DFT results

According to LAK + defect scattering theory, Zn on Ru's site in Ru (space group P63/mmc) has an orientationally averaged specific residual resistivity (dilute limit) of 6.45 μΩ cm per at.%.
According to r²SCAN + defect scattering theory, a scandium substitutional (ScW) in W (space group Im-3m) (remark: spin-orbit coupling would change it) has a dρ_0/dc (c → 0) of 3.78 μΩ cm per at.%.